Computed values

S3SeV2, sheet, same cell size and shape as Mo2S3Se by r2SCAN meta-GGA => largest on-site spin moment 1.046 μ_B
BiFe2O6Ru (R3, #146) by PBE+U => largest on-site spin moment 4.100 μ_B